Calculations on Ca2CdZnAs2S (space group R3m) with r2SCAN+rVV10 yield a computed band gap of 1.22 eV.